We ran RPBE//r2SCAN+rVV10 on the ligand transfer F* + Ga(CH3)3 → CH3* + GaF(CH3)2, which hands CH3 to a top Hf atom (originally bonded to 5 F and 1 O) on amorphous HfO$_{2}$ with 6.7×10¹⁴ F atoms/cm² (1.19 nm² cell) (remark: r2SCAN+rVV10 missed its lab check on barriers; a higher saddle may lie on the way; a lower path may exist; one patch of a glass that a learned potential made; the barrier may be largely the molecule's release from another site; the saddle may be that of another motion; the surface is metastable, as it has a lower form) and found that its activation energy E$_{a}$, referenced to the adsorbed state is 0.96 eV, its transition state energy with respect to the separated reactants is 1.23 eV and its reverse barrier from the adsorbed products is 0.57 eV.

When the etch step (*N)2Si(OH)2 + H2O(g) + H2O(g) → (*N)Si(OH)3 + *NH + H2O(g) (H2O breaking the Si-N back bond, with a second H2O as the proton's relay; once the site has reacted with 1 H2O; the site also has a dative bond to *NH2) on NH$_{2}$/NH-terminated β-Si$_{3}$N$_{4}$(0001) (6.0 NH$_{2}$/nm², 6.0 NH/nm²) (1.50 nm² cell) is calculated with rev-vdW-DF2//r2SCAN+rVV10 (remark: r2SCAN+rVV10 missed its lab check on barriers; a higher saddle may lie on the way; a lower path may exist; includes the relief of any strain from the step before; other bonds change too), the ΔE‡ from an intermediate is 2.12 eV, the TS energy relative to isolated reactants is 0.90 eV and the reverse barrier from the adsorbed products is 2.61 eV.